Lu2TiO5 (Cmcm), (001) surface, 15.4 Å film by r²SCAN → surface energy per unit area 1.54 J m-2
Ir₂Nb₅Ta (P-4m2), Zr_Nb (site 2 of 2), 1 in 20 by r²SCAN+SOC → substitution energy 0.00 eV
In3Ga2As2Sb3 (R3m), (11-20) surface, 8.8 Å film by HISS → calculated band gap 1.51 eV
Rb (I4/mmm), (001) face, 10.7 Å film by LDA+SOC → E_vac − E_F 2.28 eV; vs experiment: Rb (bcc, Im-3m): work function 2.09 eV
BaMgAu2Zn2 (P-3m1), (10-10) surface, 11.7 Å film by r²SCAN → ⟨d_NN⟩ 2.756 angstrom, slab thickness between the outermost nuclei 10.38 angstrom, shortest interatomic distance d_min 2.533 angstrom
Mo3S2Se3Te (Cm), sheet, 1 layer by rev-vdW-DF2 (remark: doubtful) → ionization potential 5.14 eV
SrHOI (P63mc), (11-20) surface, 6.3 Å film by r²SCAN → ionization potential 6.06 eV
Cu₂K₃RbAs₂ (Pm), V_Rb⁰, 32-atom cell, from the pure elements by LDA (remark: doubtful: it includes the strain energy of another functional's geometry) → formation energy E_f 1.63 eV
gamma-Ge₃N₄, Cl_N, 12.5% Cl by PBEsol+D3(BJ) → calculated E_gap (HOMO-LUMO) 0.000 eV
Au₅Ba (P6/mmm), (10-10) face, 16.0 Å film by SevenNet-l3i5 (machine-learned potential) → surface energy per unit area 0.60 J m-2
CuAsSe₂, (100)-oriented slab, about 8 Å thick (on the ordered crystal's own axes), with Sb for the outermost As by HISS → calculated minimum direct energy gap 1.425 eV
Sc₂Ca₂Sb₂P (I4/mmm), P_Sb⁰, 35-atom cell by r²SCAN+D3(BJ) → mean density of states in a window of roughly ±0.4 eV centred on E_F 0.562 states/eV per atom
Sr2Cu4Ga3Sn (P-4m2), neutral Ga vacancy (4-fold site), 30-atom cell, from the pure elements by SOGGA (remark: doubtful: it includes the strain energy of another functional's geometry) → formation energy E_f 1.41 eV
Ga₃In, (100)-oriented slab, about 8 Å thick ({110} on the underlying tetragonal axes), with Pd for the outermost Ga by PBEsol → calculated band gap 0.00 eV
MnAu3 (P63/mmc), (0001) surface, 11.7 Å film by PBEsol (remark: not the ground state; doubtful) → spin polarisation near the Fermi level -37.04 %
AlNiSc (P-62m), (10-10) face, 5.9 Å film by r²SCAN → mean density of states in a window of roughly ±0.2 eV centred on E_F 0.801 states/eV per atom
kesterite Cu2ZnSnSe4 (I-4), Nb substituting for Cu (site 1 of 2), 1 in 10 by SevenNet-l3i5 (machine-learned potential) → substitution energy 0.65 eV
MoZr₂Ge₆ (C222) by HSEsol → mean density of states in a window of roughly ±0.2 eV centred on E_F 0.222 states/eV per atom
GaAu₆Mg₅ (Immm) by MACE-MPA-0 (machine-learned potential) → volume 17.8 Å³/atom
Rh₆Mg₂C (Fm-3m), (111) face, 4.5 Å film by PBEsol → E_vac − E_F 4.83 eV
Rb₄SeTe (R-3m), (11-20) face, 8.7 Å film by TM → ionization potential 3.49 eV
Sn₄Pd₂Ir, (10-11)-oriented slab, about 11 Å thick (on the ordered crystal's own axes), with Pb for the outermost Sn by v2-sregTM → calculated band gap 0.00 eV
Zn₄Cu₂Mg (I4/mmm), In_Mg, 1 in 4 by r²SCAN → lattice parameter a 6.404 angstrom, cell parameter along the c axis 4.902 angstrom, avg. dopant–NN distance (20 neighbors) 3.155 angstrom, per-atom volume change ΔV/V_0 1.141 %
AlCu₂Ba, (10-10)-oriented slab, about 7 Å thick (on the ordered crystal's own axes), with Au for the outermost Cu by r²SCAN (remark: doubtful) → mean density of states in a window of roughly ±0.2 eV centred on E_F 0.467 states/eV per atom
CaSrBa₂Se₂S₂ (P2/m) by AM05 (remark: doubtful: it includes the strain energy of another functional's geometry) → ΔH_mix relative to Ba₂SrCaSe₄ (P2/m) and Ba₂SrCaS₄ (P2/m) 7.967 meV/atom
AlTi₄SiC₂ (P-6m2), (11-20) face, 4.5 Å film by N12 → mean density of states in a window of roughly ±0.2 eV centred on E_F 0.710 states/eV per atom
MnCaOS (Cmc2₁) by PET-OMat-S (machine-learned potential) (remark: not the ground state) → isotropic shear modulus μ (Hill approximation) 30.21 GPa, Hill-averaged Young's modulus 78.49 GPa, ν_H 0.299, isotropic aggregate V_P 5.826 km s⁻¹, polycrystalline transverse sound velocity 3.119 km s⁻¹, elastic-constant Debye temperature T_D 387.8 K
InAg₂Y₃ (P4/mmm), (101) face, 10.3 Å film by PBEsol → mean density of states in a window of roughly ±0.2 eV centred on E_F 1.122 states/eV per atom
Mo₃W₄ (R3m), (11-20) face, 8.9 Å film by HSE06 (remark: doubtful: it includes the strain energy of another functional's geometry) → surface energy per unit area 3.59 J m-2
CaCrO3 (Pnma) by MACE-MPA-0 (machine-learned potential) (remark: not the ground state) → volume 11.1 Å³/atom
SnAg₂S₂Te (Cmc2₁) by SevenNet-0 (machine-learned potential) → enthalpy of formation -0.20 eV per atom
LaCO (C2/m), Gd_La, 1 in 8 by r²SCAN → total spin magnetic moment of the cell 7 μB, highest spin moment of any atom 6.928 μB